DFT results

crystal; space group; theory; nearest neighbours (La–Ir) [Å]; nearest neighbours (Ir–Zn) [Å]; nearest neighbours (La–Zn) [Å]
La-Ir-Zn compound La4Ir2Zn; Cm; DFT-r2SCAN; 2.85; 2.90; 3.06